| Compound | Symmetry | System | Method | Remark | Hf-177 isotropic HFCC [MHz] | Axial part (A∥ − A_iso)/2 of the ¹⁷⁷Hf hyperfine tensor [MHz] |
|---|---|---|---|---|---|---|
| HfO2 | Pca21 | La on Hf's site, charge 0, spin 1/2, about C1 symmetry, nucleus: Hf with 7 O at 2.02 to 2.25 Å, 2.1 Å from the atom with the most spin, mean of 2 alike | r2SCAN on HSE06 geometries | a lower, rearranged state exists; the electron may be partly the host's own; the isotropic part lacks core polarization | -20.8 | -0.86 |